Compound  Symmetry  Theory  Calculated Eg (direct) [eV]  Density ρ [g/cm^3]  Formation energy with respect to competing phases [meV atom⁻¹]
tetragonal Na3SbS4  P-421c  r²SCANh  3.15  2.84  -20